DFT results

Formula	Space group	System	Functional	Result
monoclinic Sc4N2S3	C2/m, No. 12	compare: mixture	PBEsol against the same mixture	energy in PBEsol above the mixture of its competing phases 53 meV per atom
tetragonal FeOsO4	I4_1md, No. 109	-	r2SCANh	volume 10.5 Å³ per atom